Simulation summary

Task: estimate the r2SCAN+rVV10 result for monoclinic Zn₃AsIBr₂ [No. 6].
Answer: conduction-band effective mass along b 0.22 m_0, electron eff. mass (4° off the (100) normal) 0.24 m_0 and effective mass of electrons at an angle of 4° to the crystallographic c axis 0.29 m_0

Task: estimate the r²SCAN result for tetragonal SnCuPt₂ [No. 139].
Answer: shear modulus G 57.7 GPa, Young's modulus of elasticity 158 GPa, Poisson's ratio 0.37, mass per unit volume 15.3 g/cm^3, bulk modulus (K) 196 GPa and universal anisotropy index A^U 0.44